Crystal  Space group  Functional  Debye temperature [K]  experiment
orpiment (As₂S₃)  P2₁/c, monoclinic  HSE06+D3  261  As2S3 (amorphous): Debye temperature 171 K (from elastic constants, sound velocities)